{"formula": "Sr6Se5S", "sg": "C2/m", "case": "(131) surface, ending in Sr6Se5S over Sr6Se5S, from the bulk band edges", "xc": "r²SCAN+rVV10", "EA [eV]": 2.18}
{"formula": "IrSr₃O₆", "sg": "P2₁/c", "case": "(010) surface plane, top layer O, then O and SrO, from the bulk band edges", "xc": "r²SCAN", "EA [eV]": 4.41}
{"formula": "sodium metastannate (Na₂SnO₃)", "sg": "C2/c", "case": "(101) surface plane, top layer O, then Na₂SnO, from the bulk band edges", "xc": "r²SCAN", "EA [eV]": 2.31}
{"formula": "Pt₂PdF₉", "sg": "C2", "case": "(11-2) surface plane, top layer PtF, then F, from the bulk band edges", "xc": "r²SCAN", "EA [eV]": 7.26}
{"formula": "VSnO₄", "sg": "Cmmm", "case": "(010) surface plane, top layer O, then SnVO₂, from the bulk band edges", "xc": "r²SCAN+U", "EA [eV]": 5.17}
{"formula": "Zr₇Cs₃BCl₂₀", "sg": "R-3c", "case": "(10-11) surface plane, top layer Cl, then 2 Cl (out of ZrCl₃), ZrCl₂ (out of ZrCl₄), ZrCl₂ (out of ZrCl₃) and Cl, from the bulk band edges", "xc": "r²SCAN+rVV10", "EA [eV]": 3.93}
{"formula": "Sn₂CaSrO₆", "sg": "Pmn2₁", "case": "(010) surface plane, top layer 2 O, then SrO, from the bulk band edges", "xc": "r²SCAN", "EA [eV]": 3.79}
{"formula": "Y₂CaS₄", "sg": "Pnma", "case": "(001) surface plane, top layer S, then Y, from the bulk band edges", "xc": "HSE", "EA [eV]": 3.85}
{"formula": "Nb₃AgO₈", "sg": "Ibam", "case": "(110) surface plane, top layer 3 O, then Ag₂Nb₂, from the bulk band edges", "xc": "r²SCAN", "EA [eV]": 4.14}
{"formula": "In₂Ca₃P₄", "sg": "Pnnm", "case": "(100) surface plane, top layer a half-occupied layer of Ca, then In, from the bulk band edges", "xc": "HSE", "EA [eV]": 2.28}
{"formula": "Co₂P₃O₁₀", "sg": "P-1", "case": "(01-1) surface plane, top layer O, then Co₂O₃, from the bulk band edges", "xc": "r²SCAN+U", "EA [eV]": 6.48}
{"formula": "FeMgF₄", "sg": "Cmmm", "case": "(010) surface plane, top layer F, then MgFeF₂, from the bulk band edges", "xc": "r²SCAN+U", "EA [eV]": 2.90}
{"formula": "LiSrN", "sg": "P42/mmc", "case": "(101) surface, ending in half a plane of Li over Sr, from the bulk band edges", "xc": "HSE", "EA [eV]": 1.12}
{"formula": "ScCu₂O₄", "sg": "I4₁/a", "case": "(101) surface plane, top layer O, then O and 3 Cu, from the bulk band edges", "xc": "r²SCAN", "EA [eV]": 6.46}
{"formula": "InZn₂AgS₄", "sg": "I-42m", "case": "(110) surface plane, top layer Zn₂S₂, then AgInS₂, from the bulk band edges", "xc": "r²SCAN", "EA [eV]": 4.71}
{"formula": "AgB₄O₆F", "sg": "C2", "case": "(001) surface plane, top layer F, then B, from the bulk band edges", "xc": "HSE", "EA [eV]": 3.19}
{"formula": "Rh₅Sr₆O₁₅", "sg": "R32", "case": "(10-11) surface plane, top layer O, then SrRh, from the bulk band edges", "xc": "r²SCAN", "EA [eV]": 3.41}
{"formula": "InSr₃P₃", "sg": "Pnma", "case": "(101) surface plane, top layer Sr (out of SrP), then P (out of SrP) and Sr, from the bulk band edges", "xc": "r²SCAN+rVV10", "EA [eV]": 1.71}
{"formula": "CaCrP₂O₈", "sg": "C2/m", "case": "(11-2) surface plane, top layer O, then O, from the bulk band edges", "xc": "r²SCAN", "EA [eV]": 7.15}
{"formula": "KSb₂PO₁₂S₂", "sg": "P-1", "case": "(010) surface plane, top layer a half-occupied layer of O, then a half-occupied layer of O and OS, from the bulk band edges", "xc": "r²SCAN", "EA [eV]": 3.08}
{"formula": "MnBa₂S₃", "sg": "Pnma", "case": "(101) surface plane, top layer Ba, then 2 S and BaS, from the bulk band edges", "xc": "r²SCAN+rVV10", "EA [eV]": 1.19}
{"formula": "Ca₃PI₃", "sg": "I4₁32", "case": "(310) surface plane, top layer a half-occupied layer of Ca₂P₂I₂, then Ca, from the bulk band edges", "xc": "r²SCAN+rVV10", "EA [eV]": 2.67}
{"formula": "jeppeite (potassium hexatitanate)", "sg": "C2/m", "case": "(20-1) surface plane, top layer K (out of KO), then O, O (out of KO) and Ti, from the bulk band edges", "xc": "HSE", "EA [eV]": 1.45}
{"formula": "Na2VO(P2O7)", "sg": "P21/c", "case": "(100) surface, ending in O (out of NaO) over Na (out of NaO) and OP, from the bulk band edges", "xc": "HSE", "EA [eV]": 3.48}
{"formula": "lithium arsenide (Li₃As)", "sg": "P6₃/mmc", "case": "(0001) surface plane, top layer Li, then LiAs, from the bulk band edges", "xc": "r²SCAN", "EA [eV]": 2.03}
{"formula": "Zn₂Si₂AsP₃", "sg": "C2", "case": "(11-1) surface plane, top layer ZnSiAsP, then SiP, from the bulk band edges", "xc": "r²SCAN", "EA [eV]": 4.02}
{"formula": "calcium hexafluorotitanate (CaTiF₆)", "sg": "Fm-3m", "case": "(100) surface plane, top layer F, then CaTiF₄, from the bulk band edges", "xc": "HSE", "EA [eV]": 4.03}
{"formula": "AuCsTe", "sg": "Pmma", "case": "(012) surface plane, top layer Te, then Cs, from the bulk band edges", "xc": "HSE", "EA [eV]": 2.93}
{"formula": "NiV2Te2O10", "sg": "P-1", "case": "(001) surface, ending in O over O and V, from the bulk band edges", "xc": "r²SCAN+U", "EA [eV]": 4.37}
{"formula": "MgGe2O5", "sg": "C2/c", "case": "(100) surface, ending in O over O and MgGe2O, from the bulk band edges", "xc": "r²SCAN", "EA [eV]": 4.24}
{"formula": "chalcopyrite copper indium sulfide", "sg": "I-42d", "case": "(101) surface plane, top layer S, then In, from the bulk band edges", "xc": "HSE", "EA [eV]": 4.70, "measured": "CuInS2 (chalcopyrite, I-42d): electron affinity = 4.04 eV"}
{"formula": "Bi3O2S3", "sg": "I4/mmm", "case": "(001) surface, ending in S over Bi, from the bulk band edges", "xc": "r²SCAN+rVV10", "EA [eV]": 4.22}